First-principles data

Within HSE06-D3(BJ)//r²SCAN+rVV10, the reaction O-H* + BF3 → O-BF2* + HF (first ligand exchange) on hydroxylated α-Al2O3(0001) (15.3 bridging OH nm⁻²) (calculated in a cell of 1.37 square nanometers) is found to have a computed pre-reaction bandgap of the thin slab with surface states included of 5.65 eV, a slab HOMO energy vs. vacuum before reaction of -6.33 eV, a vacuum-aligned lowest empty level of the slab before the surface reaction of -0.68 eV, a computed electronic gap of the thin slab model with its surface states following the reaction and release of any volatile product of 5.94 eV, a vacuum-referenced highest occupied level of the reacted slab once any volatile product has desorbed of -6.80 eV and an E_LUMO of the reacted slab vs. vacuum (any gas-phase product removed) of -0.86 eV.